At the revTPSS level, FeCo2AlC (space group P4/mmm) (+1% biaxial strain in the (100) plane) shows a density of states within about 0.2 eV of the Fermi level of 0.538 states/eV per atom, a spin polarisation near the Fermi level of 2.91 % and a largest spin moment on one atom of 0.616 μB. According to DFT (r2SCAN), TaPt (space group Amm2, no. 38) (with the lattice vectors of MoPt) has a density of states within about 0.2 eV of the Fermi level of 0.877 states/eV per atom. At the r²SCAN+rVV10 level, CrGa2O4 (space group P-3m1, no. 164) shows a density of states within about 0.2 eV of the Fermi level of 0.315 states/eV per atom, a spin polarisation near the Fermi level of 75.66 % and a largest spin moment on one atom of 3.013 μB. At the DFT (LDA) level, PtAu3 (space group C2/m, no. 12) (+1.2% isotropic strain within the (001) plane) shows a density of states within about 0.2 eV of the Fermi level of 0.392 states/eV per atom and a mean Fermi velocity of 7.600 10⁵ m/s. According to HSEsol, AuCdCuZn (space group F-43m) has a density of states within about 0.2 eV of the Fermi level of 0.212 states/eV per atom and a mean Fermi velocity of 16.11 10⁵ m/s. At the DFT-PBEsol level, AlB2-type BaGa2 shows a density of states within about 0.2 eV of the Fermi level of 0.671 states/eV per atom and a mean Fermi velocity of 3.006 10⁵ m/s. At the PBEsol+SOC level, Pd2AuZn3 (space group P4/mmm, no. 123) (P = 10 GPa) shows a density of states within about 0.2 eV of the Fermi level of 0.285 states/eV per atom. At the MN15-L level, Pd2CoAu (space group P4/mmm) shows a density of states within about 0.2 eV of the Fermi level of 0.749 states/eV per atom, a mean Fermi velocity of 3.945 10⁵ m/s, a spin polarisation near the Fermi level of -68.61 % and a largest spin moment on one atom of 2.410 μB. According to DFT-PBEsol, ordered In0.5Al0.5P0.5Sb0.5 (space group R3m, no. 160) (-2.4% isotropic strain within the (0001) plane) has a density of states within about 0.2 eV of the Fermi level of 0.146 states/eV per atom, an energy relative to the unstrained cell of 10.59 meV/atom and a mean in-plane stress, positive in tension of -2.484 GPa. According to BEEF-vdW, Au2In2SnSb (space group R3m, no. 160) has a density of states within about 0.2 eV of the Fermi level of 0.353 states/eV per atom. According to DFT-PBEsol, W3VN4 (space group Pm, no. 6) has a density of states within about 0.2 eV of the Fermi level of 0.591 states/eV per atom, a shear modulus (Hill average) of 65.43 GPa, a Young's modulus (Hill average) of 182.2 GPa, a Poisson's ratio (Hill average) of 0.392, a longitudinal speed of sound in a polycrystal of 5.521 km/s and a transverse speed of sound in a polycrystal of 2.326 km/s. According to hybrid DFT (HSE06), Ta2WV (space group P4/mmm, no. 123) has a density of states within about 0.2 eV of the Fermi level of 0.980 states/eV per atom and a mean Fermi velocity of 5.810 10⁵ m/s. At the GW (G0W0 from PBEsol) level, VC2 (space group P6/mmm, no. 191) (with the lattice vectors of VB2) shows a density of states within about 0.2 eV of the Fermi level of 0.658 states/eV per atom. According to hybrid DFT (HSE06), WGe2 (space group I4/mmm, no. 139) ([100] axis strained by +1.5%, remaining dimensions unchanged) has a density of states within about 0.2 eV of the Fermi level of 0.108 states/eV per atom, an energy relative to the unstrained cell of 3.851 meV/atom and a uniaxial stress, positive in tension of 5.496 GPa. At the DFT-PBEsol level, Ta2W4Ru (space group R-3m, no. 166) shows a density of states within about 0.2 eV of the Fermi level of 0.614 states/eV per atom, a shear modulus (Hill average) of 129.1 GPa, a Young's modulus (Hill average) of 337.3 GPa, an elastic constant C11 of 464.7 GPa, an elastic constant C12 of 212.1 GPa and an elastic constant C13 of 202.8 GPa. At the hybrid DFT (HSE06) level, TiAg (space group Pmma, no. 51) (+2.4% isotropic strain within the (010) plane) shows a density of states within about 0.2 eV of the Fermi level of 0.602 states/eV per atom, a spin polarisation near the Fermi level of -2.84 %, a largest spin moment on one atom of 1.299 μB and a mean in-plane stress, positive in tension of 4.061 GPa. At the hybrid DFT (HSE06) level, CoPt2Ni (space group P2/m, no. 10) (+2.4% isotropic strain within the (001) plane) shows a density of states within about 0.2 eV of the Fermi level of 0.314 states/eV per atom, a spin polarisation near the Fermi level of -8.29 %, a largest spin moment on one atom of 2.292 μB, an energy relative to the unstrained cell of 19.77 meV/atom and a mean in-plane stress, positive in tension of 8.945 GPa. At the DFT (r2SCAN) level, Lu2RuNi3 (space group R-3m, no. 166) (-1.2% isotropic strain within the (10-10) plane) shows a density of states within about 0.2 eV of the Fermi level of 0.892 states/eV per atom, an energy relative to the unstrained cell of 3.044 meV/atom and a mean in-plane stress, positive in tension of -2.864 GPa. According to DFT-PBEsol, HgGa4P4Te (space group R3m, no. 160) (-3.6% isotropic strain within the (0001) plane) has a density of states within about 0.2 eV of the Fermi level of 0.159 states/eV per atom, an energy relative to the unstrained cell of 24.64 meV/atom and a mean in-plane stress, positive in tension of -4.885 GPa. At the r²SCAN+SOC level, Ir5RhSi4 (space group C2/m) (+3.6% biaxial strain in the (001) plane, other dimensions held) shows a density of states within about 0.2 eV of the Fermi level of 0.235 states/eV per atom. According to r²SCAN+D3(BJ), TaVPt6 (space group Cmmm) (+1.6% biaxial strain in the (001) plane) has a density of states within about 0.2 eV of the Fermi level of 0.562 states/eV per atom, a spin polarisation near the Fermi level of 29.18 %, a largest spin moment on one atom of 1.532 μB, an energy relative to the unstrained cell of 12.51 meV/atom and a mean in-plane stress, positive in tension of 8.131 GPa. According to OFR2, W2NiAl3 (space group R-3m, no. 166) (under uniaxial strain of -3% in the [0001] direction) has a density of states within about 0.2 eV of the Fermi level of 0.390 states/eV per atom, an energy relative to the unstrained cell of 17.68 meV/atom and a uniaxial stress, positive in tension of -13.68 GPa. According to DFT-PBEsol, Fe2Ni2Ga (space group R-3m, no. 166) has a density of states within about 0.2 eV of the Fermi level of 0.999 states/eV per atom, a spin polarisation near the Fermi level of -54.17 %, a shear modulus (Hill average) of 48.33 GPa, a Young's modulus (Hill average) of 133.8 GPa, an elastic constant C11 of 345.1 GPa and an elastic constant C12 of 152.4 GPa. At the DFT (r2SCAN) level, MgCu2ZnGa2 (space group P-3m1) (on the lattice of MgIr2ZnGa2) shows a density of states within about 0.2 eV of the Fermi level of 0.251 states/eV per atom, a Drude plasma energy (mean over directions) of 7.366 eV, a Drude plasma energy (in the basal plane) of 6.952 eV, a Drude plasma energy (along c) of 8.130 eV, a resistivity times mean free path, ρλ (mean over directions) of 10.18 10⁻¹⁶ Ω m² and a resistivity times mean free path, ρλ (in the basal plane) of 11.25 10⁻¹⁶ Ω m².